Computed values

formula; space group; case; theory; ¹³C Fermi contact term a [MHz]; axial component b of the carbon-13 hyperfine tensor (A∥ = a + 2b) [MHz]; spin density integrated over the atom's Voronoi cell [electrons]
3C-silicon carbide; #216; C_Si-C_Si associate, 3C polytype, charge +1, spin 1/2, about Cs symmetry, nucleus: C with 3 C at 1.52 to 1.53 Å, part of the defect, 2.69 Å from the atom with the most spin; PBEsol on HSE06 geometries; 9.63; -0.68; 0.006
carbon; #227; S_C-H_i associate, charge 0, spin 1/2, about Cs symmetry, nucleus: C with 4 C at 1.52 to 1.57 Å, 2.48 Å from the atom with the most spin, mean of 2 alike; DD-PBE0 on HSE06 geometries; 62.7; 1.07; 0.027